DFT results

[DFT-r2SCAN] TiB2 in P6/mmm, Cr dissolved, element-rich limits at μ_i = μ_i(pure element) or where a vacancy formation energy reaches zero, other compounds neglected (remark: this method missed its lab check; may not be converged with the cell's size; this route is in doubt): equilibrium activation energy Q for diffusion via Ti vacancies in the Ti-rich limit, measured from its lowest-energy site = 10.62 eV, Q (V_Ti mechanism, equilibrium, B-rich, from the most stable site) = 7.26 eV
[DFT-r2SCAN] Ti2N in P42/mnm, K dissolved, element-rich limits at μ_i = μ_i(pure element) or where a vacancy formation energy reaches zero, other compounds neglected (remark: this method missed its lab check; this route is in doubt): equilibrium activation energy Q for diffusion via Ti vacancies in the Ti-rich limit, measured from its lowest-energy site = 5.47 eV, Q (V_Ti mechanism, equilibrium, N-rich, from the most stable site) = 3.27 eV
[PBEsol on r2SCAN geometries] TiSi in Pnma, Cu dissolved, element-rich limits at μ_i = μ_i(pure element) or where a vacancy formation energy reaches zero, other compounds neglected (remark: the same calculation in r2SCAN missed its lab check): equilibrium activation energy Q for diffusion via Ti vacancies in the Ti-rich limit, measured from its lowest-energy site = 9.61 eV, Q (V_Ti mechanism, equilibrium, Si-rich, from the most stable site) = 4.64 eV